formula  symmetry  functional  result
KBi(C2O4)2·5H2O  No. 43  r²SCAN + spin-orbit coupling  valence-band spin-splitting energy 0.00 meV; SOC-induced conduction-band spin splitting 1 meV
Cd2BiAcO6  No. 146  r²SCAN + spin-orbit coupling  valence-band spin-splitting energy 50 meV; SOC-induced conduction-band spin splitting 0.00 meV; SOC-induced spin-splitting parameter α (conduction band) 0.09 eV Å
TeO3  C2/m  r²SCAN + spin-orbit coupling  valence-band spin-splitting energy 0.00 meV; linear spin-splitting coefficient for holes 0.00 eV Å; SOC-induced conduction-band spin splitting 0.00 meV; SOC-induced spin-splitting parameter α (conduction band) 0.00 eV Å
C3H8MgN2O6  No. 19  r²SCAN + spin-orbit coupling  valence-band spin-splitting energy 0.00 meV; SOC-induced conduction-band spin splitting 0.00 meV
HfK2Cl8  No. 12  r²SCAN + spin-orbit coupling  valence-band spin-splitting energy 0.00 meV; linear spin-splitting coefficient for holes 0.00 eV Å; SOC-induced conduction-band spin splitting 0.00 meV; SOC-induced spin-splitting parameter α (conduction band) 0.00 eV Å
Li2Sr4Si4ON8  P4/mnc  r²SCAN + spin-orbit coupling  valence-band spin-splitting energy 0.00 meV; linear spin-splitting coefficient for holes 0.00 eV Å; SOC-induced conduction-band spin splitting 0.00 meV; SOC-induced spin-splitting parameter α (conduction band) 0.00 eV Å
RbLiGa2H8  R-3  r²SCAN + spin-orbit coupling  valence-band spin-splitting energy 0.00 meV; linear spin-splitting coefficient for holes 0.00 eV Å; SOC-induced conduction-band spin splitting 0.00 meV; SOC-induced spin-splitting parameter α (conduction band) 0.00 eV Å
Cd2HgTe3  No. 36  r²SCAN + spin-orbit coupling  valence-band spin-splitting energy 0.00 meV; SOC-induced conduction-band spin splitting 0.00 meV; SOC-induced spin-splitting parameter α (conduction band) 0.36 eV Å
InKI2  No. 123  r²SCAN + spin-orbit coupling  valence-band spin-splitting energy 0.00 meV; linear spin-splitting coefficient for holes 0.00 eV Å; SOC-induced conduction-band spin splitting 0.00 meV; SOC-induced spin-splitting parameter α (conduction band) 0.00 eV Å
Hg2ZnS3  P3m1  r²SCAN + spin-orbit coupling  valence-band spin-splitting energy 0.00 meV; linear spin-splitting coefficient for holes 0.10 eV Å; SOC-induced conduction-band spin splitting 0.00 meV; SOC-induced spin-splitting parameter α (conduction band) 0.13 eV Å
LiAg2BF6  No. 1  r²SCAN + spin-orbit coupling  valence-band spin-splitting energy 16 meV; linear spin-splitting coefficient for holes 0.13 eV Å; SOC-induced conduction-band spin splitting 0.00 meV
PtAc2RaO5  No. 127  r²SCAN + spin-orbit coupling  valence-band spin-splitting energy 0.00 meV; linear spin-splitting coefficient for holes 0.00 eV Å; SOC-induced conduction-band spin splitting 0.00 meV; SOC-induced spin-splitting parameter α (conduction band) 0.00 eV Å
TlRb4Cl5  No. 87  r²SCAN + spin-orbit coupling  valence-band spin-splitting energy 0.00 meV; linear spin-splitting coefficient for holes 0.00 eV Å; SOC-induced conduction-band spin splitting 0.00 meV; SOC-induced spin-splitting parameter α (conduction band) 0.00 eV Å
Rb2AgRhBr6  P-3m1  r²SCAN + spin-orbit coupling  valence-band spin-splitting energy 0.00 meV; linear spin-splitting coefficient for holes 0.00 eV Å; SOC-induced conduction-band spin splitting 0.00 meV; SOC-induced spin-splitting parameter α (conduction band) 0.00 eV Å
SbSiTe3  No. 148  r²SCAN + spin-orbit coupling  valence-band spin-splitting energy 0.00 meV; linear spin-splitting coefficient for holes 0.00 eV Å; SOC-induced conduction-band spin splitting 0.00 meV; SOC-induced spin-splitting parameter α (conduction band) 0.00 eV Å
Ba2HOI  No. 12  r²SCAN + spin-orbit coupling  valence-band spin-splitting energy 0.00 meV; linear spin-splitting coefficient for holes 0.00 eV Å; SOC-induced conduction-band spin splitting 0.00 meV; SOC-induced spin-splitting parameter α (conduction band) 0.00 eV Å